Calculated properties

Crystal; Functional; Remark; Result
the gas-phase reaction Ti(NHEt)(NMe2)3 → TiH(NMe2)3 + HN=CHMe; PBE0-D3(BJ); "not checked against measurements; the saddle lies below the separated products"; "ΔH‡ (298 K), one step 184.0 kJ/mol; ΔS‡ (298 K, 1 bar), one step -24 J/(mol K)"
gas-phase reaction CH3NC(CH3)NCO → CH3NCCH2 + NHCO; CCSD(T)//ωB97M-V; the same calculation in ωB97M-V missed its lab check on main-group barriers; enthalpy of activation at 298 K for a single step 178.1 kJ/mol